Computed values

Nb2BC [Cmcm], (101) surface; r²SCAN+rVV10; WF 4.03 eV
PaTa [P4/nmm], (102) surface; r²SCAN; WF 3.86 eV
L12 Rh3V, (2 2 1) slab; r²SCAN; WF 4.62 eV
Ir3Si4 [#62], (1 0 1) slab; r²SCAN; WF 4.58 eV
KThPt4 [F-43m], (110) surface; r²SCAN; WF 2.83 eV
PdSn2 [#64], (1 0 1) slab; r²SCAN; WF 4.42 eV
BaLaSe2 [#166], (10-14) slab; r²SCAN; WF 2.00 eV
Ac3Cu4Ge4 [Immm], (011) surface; r²SCAN; WF 3.26 eV
NbAs (niobium arsenide) [#59], (0 0 1) slab; r²SCAN; WF 5.36 eV
P2Ru3SiZr3 [#189], (20-21) slab; r²SCAN; WF 4.01 eV
GaInTi6 [#200], (2 2 1) slab; GGA-PBEsol; WF 3.75 eV
L12 GeNi3, (2 1 1) slab; r²SCAN+rVV10; WF 4.71 eV